Simulation summary

[rev-vdW-DF2//PBE0-D3(BJ)] gas-phase reaction Zn(C2H5)F → ZnHF + C2H4 (remark: not checked against measurements): ΔH_rxn at 298 K = 102.3 kJ mol⁻¹
[DFT-PBEsol] Pt (platinum) in #225, unsupported (111) film with a thickness of 2.26 nm, made, 10 ML thick (remark: not checked against measurements): energy per atom relative to the bulk crystal at 0 K = 0.153 eV/atom, excess energy per unit nominal surface area at 0 K = 1.84 J m-2
[r2SCAN on r2SCAN+rVV10 geometries] clean Mo(110) surface, intact adsorbed BuSH, surface coverage 0.89 nm⁻² (remark: at best metastable, as a reacted form is lower): electron work function (EWF) with adsorbate = 3.70 eV
[B2GP-PLYP-D3(BJ)//ωB97X-D3(BJ)] the gas-phase dissociation SiPhCl3 → SiCl3 + Ph (remark: not checked against measurements): bond dissociation energy at 0 K = 4.43 eV
[harmonic transition-state theory on RPBE//rev-vdW-DF2] conversion of adsorbed CH3C(O)C(CH)CH2 and adsorbed oxygen into adsorbed CH2C(CH)C(CH2)O and adsorbed OH on Ru(10-11) (remark: the barrier may be too low, as DFT didn't follow the whole path): log10(k_f/s⁻¹) at 200 °C, per site at unit coverages = 0.8, log10(k_f/s⁻¹) at 300 °C, per site at unit coverages = 2.9, log10(k_f/s⁻¹) at 400 °C, per site at unit coverages = 4.4, log10 of the reverse rate constant in s⁻¹ at 300 °C, per site at unit coverages = 6.9
[ωB97M-V//ωB97X-D3(BJ)] gaseous W(CO)(NO), name: carbonyl(nitrosyl)tungsten (remark: a ground state's spin is unsure; spin-contaminated): ΔE for cation relaxation from the neutral equilibrium structure = -0.20 eV
[r2SCAN+rVV10//rev-vdW-DF2] the reaction 6 Al(N(CH3)2)3(g) + TiCpCl3(g) → Al3Ti(s) + 3 AlCl(g) + 18 CH3NCH2(g) + 5/2 C2H2(g) + 9 H2(g) (remark: this method missed its lab check, putting depositions too far uphill): ΔE_elec of reaction = 39.75 eV, Δ_rG at 200 °C, p_i = 1 bar for every gas = 17.64 eV, Δ_rG at 300 °C, p_i = 1 bar for every gas = 13.77 eV, Δ_rG at 400 °C, p_i = 1 bar for every gas = 9.88 eV
[DFT-r2SCAN] a-InGaZnO (In:Ga:Zn = 2:1:3), O atom (bonded to 1 In, 1 Ga and 2 Zn; 3.02 Å from the defect) at an O vacancy holding two H (charge +2; as one H on metal and a hydroxyl; the missing O was bonded to 1 In and 3 Zn; nearest metals Zn at 1.7 Å, Zn at 2.2 Å, Zn at 2.2 Å, In at 2.5 Å and Zn at 3.0 Å) (remark: such values missed their lab check; a learned potential made the glass): ¹⁷O C_Q = 4.04 MHz, η_Q = 0.88
[scalar-relativistic r2SCAN] isolated neutral Cr–Cu diatomic system, lowest state identified, spin-unrestricted SCF: ⟨S²⟩ at 0.25 Å = 3.76, ⟨S²⟩ at 0.3 Å = 3.78, ⟨S²⟩ at 0.35 Å = 3.76, ⟨S²⟩ at 0.4 Å = 3.76, ⟨S²⟩ at 0.45 Å = 0.75, ⟨S²⟩ at 0.5 Å = 3.77
[r2SCAN-D4//PBE0-D3(BJ)] gaseous Ru(guan)2, guan: N,N'-diisopropyl-2-dimethylamidoguanidinato: broken-symmetry (BS) singlet energy referenced to the triplet = 49.6 kJ mol⁻¹
[CCSD(T)//PBE0-D3(BJ)] the gas-phase reaction WCl(OH)5 → WCl(OH)4 + OH (remark: not checked against measurements): bond dissociation enthalpy, ΔH_298 = 310.7 kJ mol⁻¹
[DFT-HSE06] Si (elemental silicon), pair made of a hydrogen interstitial and a vacancy (H_i–V_Si), charge 0, spin 1/2, about Cs symmetry, nucleus: Si with 4 Si at 2.35 to 2.36 Å, 5.89 Å from the atom with the most spin: Voronoi spin population of the atom = 0.015 electrons, site-projected net spin of s character (PAW sphere) = 0.001 electrons, PAW-sphere p spin population of the atom = 0.006 electrons
[DFT-r2SCAN] V_O filled by one H in amorphous In-Ga-O, In:Ga = 1:2, H bound to a pair of Ga atoms at distances of 1.56 and 2.06 Å, q = 0, no O closer to H than the one at 2.38 Å (remark: a learned potential made the glass): Bader net charge on hydrogen = -0.43 e
[DFT-HSE06] single Cl-for-O substitution in an amorphous InGaZnO4 model obtained by cooling at 270 K ps⁻¹, original O coordination: 1 Ga at 1.84 Å, 2 Zn at 2.05 and 2.18 Å, 1 In at 2.14 Å, electron chemical potential at the CBM, referred to half a molecule each of Cl2 and O2 (remark: a learned potential made the glass; not checked against measurements; one site in one model): defect formation energy E^f[X^q] for q = +1 = 2.64 eV, defect formation energy E^f[X^q] for q = -1 = 3.53 eV
[LAK with a full core hole on r2SCAN geometries] a-InGaZnO (In:Ga:Zn = 5:1:3), O atom (neighbours Zn at 1.98 Å (which has 4 O), Zn at 1.98 Å (4 O), Zn at 2.00 Å (4 O), In at 2.16 Å (6 O)), undefected host, quenched structure no. 1, broadening width 1 eV, energies corrected to reproduce the experimental peak in ZnO (remark: not checked against measurements; a learned potential made the glass): O K-edge absorption cross section at the 1st of 2 peaks = 0.77 Mb, σ_abs at O K-edge peak 2 of 2 = 0.98 Mb
[PBEsol on r2SCAN+rVV10 geometries] a shorted capacitor of wurtzite GaN (0001) between Rh(111) electrodes, 8 cation planes thick, fcc Rh strained to fit the film, abrupt single-domain model (remark: the same calculation in r2SCAN+rVV10 missed its lab check; includes any change in the interface's bonding): change in electron barrier height on polarisation reversal (pointing away from the electrode minus towards it) = -0.17 eV
[a mean-field microkinetic model on r2SCAN+rVV10//rev-vdW-DF2 (worse than guessing on published processes)] thermal ALD of IrSi on Si-terminated IrSi(011) (b < a < c setting) using IrH(PF3)4 followed by SiH3N(CH3)2, doses: 10 Pa for 2 s then 100 Pa for 10 s, with 5 s purges (remark: this model missed its lab check; growth from the precursor alone may be false; no growth of IrSi, with solid C favoured; that may be false, as this functional puts deposition too far uphill): net Ir GPC at 200 °C = 0.00 atoms/nm², net Si GPC at 200 °C = 0.00 atoms/nm², net Ir GPC at 300 °C = 0.00 atoms/nm², net Si GPC at 300 °C = 0.00 atoms/nm²
[rev-vdW-DF2//r2SCAN+rVV10] bare W(110), reaction Mo(cht)(CO)3 → Mo(cht)(CO)3* (between the inhibitors; Mo(cht)(CO)3 = tricarbonyl(cycloheptatriene)molybdenum) at a full inhibitor layer of 3-hexyne (bound by hexyne → C6H9* + ½ H2; 3.4 per nm²), less one molecule per cell,, 1.48 nm² cell (remark: not checked against measurements; the top may be a constrained point on the way into the layer): transition-state energy referenced to the reactants at infinite separation = -0.01 eV, reaction barrier from the adsorbed state = 0.56 eV
[transition-state theory on r2SCAN+rVV10] clean Cu(111) surface, tetrakis(dimethylamido)zirconium adsorbed on a full inhibitor layer of acetic acid (bound by AcOH → C2H3O2* + ½ H2; 6.7 per nm²), less one molecule per cell,, surface cell area 1.48 nm² (remark: not checked against measurements; with estimated vibrations): E_a(molecular desorption, 250 °C) in the Arrhenius rate law = 0.80 eV, log₁₀ of the Arrhenius prefactor for desorption of the intact molecule, in s⁻¹, at 250 °C = 19.0, common logarithm of k_des in s⁻¹ for the molecularly adsorbed species leaving intact at 150 °C = 9.5, common logarithm of k_des in s⁻¹ for the molecularly adsorbed species leaving intact at 250 °C = 11.3, common logarithm of k_des in s⁻¹ for the molecularly adsorbed species leaving intact at 350 °C = 12.5
[LAK on r2SCAN geometries] a-InGaZnO (In:Ga:Zn = 2:3:1), O atom (bonded to 2 Ga and 1 Zn; 3.05 Å from the defect) at an O vacancy (charge +2; the missing O was bonded to 1 In and 2 Ga; nearest metals Ga at 2.2 Å, In at 2.3 Å, Ga at 2.4 Å, Ga at 3.4 Å and Zn at 3.5 Å) (remark: such values missed their lab check; a learned potential made the glass): ¹⁷O C_Q = 5.02 MHz
[PBE0-D3(BJ)/SMD//B3LYP-D4 with no outer waters] aqueous conversion of [Co(NH3)2(OH)(H2O)3]⁺ (octahedral, quartet) to [Co(NH3)2(OH)(H2O)2]⁺ (trigonal bipyramidal, quartet), equation balanced using liquid H2O (remark: not checked against measurements): change in standard Gibbs free energy at 25 °C = -11.6 kJ mol⁻¹
[HSE06-D3(BJ)//r2SCAN+rVV10] amorphous HfO2 film surface with an areal OH density of 6.7/nm², reaction O-H* + TiCl4 → O-TiCl3* + HCl, surface cell area 1.19 nm² (remark: not checked against measurements; one patch of a glass that a learned potential made): reaction energy from the separated reactants to the adsorbed products = -1.94 eV, reaction energy including product desorption, relative to the separated reactants = -1.65 eV, desorption energy E_des of the gas-phase product = 0.29 eV
[RPBE] TiC(001)/Cu(111) (rock-salt/fcc) heterostructure, lower crystal first, 3:5 ratio of surface cells, max. strain 1.3%, 14° between close-packed directions of adjacent crystals (remark: the same calculation in r2SCAN missed its lab check; an idealized interface): work of adhesion between TiC (bottom) and Cu (top) = 1.49 J m-2
[DFT-PBEsol] rutile TiO2 with 1 Pb for Ti and 1 O vacancy in 8 formula units, lowest arrangement found, stress-free, space group Cm, the ideal rutile cell's axes a ≤ b (remark: not checked against measurements; the rutile cell is partly reconstructed): a-axis lattice constant = 4.678 Å, b lattice parameter = 4.678 Å, lattice parameter c = 2.965 Å, unit-cell volume per formula unit (V/Z) = 32.40 Å3, maximum lattice angle deviation from 90° = 2.8 °